Compound & Theory & Remark & Result \\
\hline
a-Ta–Y–Al–O (24.2 at.% Ta, 4.2 at.% Y, 1.8 at.% Al and 69.7 at.% O) & r2SCAN+rVV10 & a learned potential made the glass; this method failed its lab check; its conductivities tend to be low & κAF(100 K) 0.355 W/(m K); κAF(150 K) 0.479 W/(m K); κAF(200 K) 0.569 W/(m K); κAF(250 K) 0.635 W/(m K); κAF(400 K) 0.750 W/(m K); κAF(500 K) 0.788 W/(m K) \\
a-Y–Al–Hf–O–N (16.2 at.% Y, 14.5 at.% Al, 11.9 at.% Hf, 32.1 at.% O and 25.2 at.% N) & r2SCAN+rVV10 & a learned potential made the glass; this method failed its lab check; its conductivities tend to be low & κAF(600 K) 0.944 W/(m K) \\
a-Sn20.8Ga12.5In2.5O64.2 & r2SCAN+rVV10 & a learned potential made the glass; this method failed its lab check; its conductivities tend to be low & κAF(100 K) 0.441 W/(m K); κAF(150 K) 0.596 W/(m K); κAF(200 K) 0.704 W/(m K); κAF(250 K) 0.779 W/(m K); κAF(400 K) 0.899 W/(m K); κAF(500 K) 0.936 W/(m K) \\
a-Si–Al–P–O (20.1 at.% Si, 11.1 at.% Al, 3.5 at.% P and 65.4 at.% O) & r2SCAN+rVV10 & a learned potential made the glass; this method failed its lab check; its conductivities tend to be low & κAF(100 K) 0.452 W/(m K); κAF(150 K) 0.639 W/(m K); κAF(200 K) 0.771 W/(m K); κAF(250 K) 0.867 W/(m K); κAF(400 K) 1.04 W/(m K); κAF(500 K) 1.10 W/(m K) \\
amorphous Hf76Al14Si5Zr5 oxynitride with 33% N & r2SCAN+rVV10 & a learned potential made the glass; this method failed its lab check; its conductivities tend to be low & κAF(100 K) 0.379 W/(m K); κAF(150 K) 0.526 W/(m K); κAF(200 K) 0.643 W/(m K); κAF(250 K) 0.732 W/(m K); κAF(400 K) 0.882 W/(m K); κAF(500 K) 0.929 W/(m K) \\
a-Al–Y–O (24.8 at.% Al, 15.2 at.% Y and 60 at.% O) & r2SCAN+rVV10 & a learned potential made the glass; this method failed its lab check; its conductivities tend to be low & κAF(600 K) 1.23 W/(m K) \\
a-Hf–Ta–Ba–O (19.8 at.% Hf, 10.1 at.% Ta, 2.6 at.% Ba and 67.5 at.% O) & r2SCAN+rVV10 & a learned potential made the glass; this method failed its lab check; its conductivities tend to be low & κAF(100 K) 0.367 W/(m K); κAF(150 K) 0.499 W/(m K); κAF(200 K) 0.602 W/(m K); κAF(250 K) 0.679 W/(m K); κAF(400 K) 0.807 W/(m K); κAF(500 K) 0.848 W/(m K) \\
amorphous Si75Ba25 oxynitride with 51% N & r2SCAN+rVV10 & a learned potential made the glass; this method failed its lab check; its conductivities tend to be low & κAF(600 K) 0.838 W/(m K) \\
a-Ta–Si–O (24 at.% Ta, 5.3 at.% Si and 70.7 at.% O) & r2SCAN+rVV10 & a learned potential made the glass; this method failed its lab check; its conductivities tend to be low & κAF(600 K) 0.748 W/(m K) \\
a-SbTeS (atomic ratio Sb:Te:S = 16:57:27) & r2SCAN+rVV10 & a learned potential made the glass; this method failed its lab check; its conductivities tend to be low & κAF(600 K) 0.141 W/(m K) \\
a-GeTeSe (atomic ratio Ge:Te:Se = 43:33:24) & r2SCAN+rVV10 & a learned potential made the glass; this method failed its lab check; its conductivities tend to be low & κAF(100 K) 0.146 W/(m K); κAF(150 K) 0.154 W/(m K); κAF(200 K) 0.157 W/(m K); κAF(250 K) 0.158 W/(m K); κAF(400 K) 0.160 W/(m K); κAF(500 K) 0.160 W/(m K) \\
a-AsTe (atomic ratio As:Te = 38:62) & r2SCAN+rVV10 & a learned potential made the glass; this method failed its lab check; its conductivities tend to be low & κAF(100 K) 0.130 W/(m K); κAF(150 K) 0.135 W/(m K); κAF(200 K) 0.137 W/(m K); κAF(250 K) 0.138 W/(m K); κAF(400 K) 0.139 W/(m K); κAF(500 K) 0.139 W/(m K) \\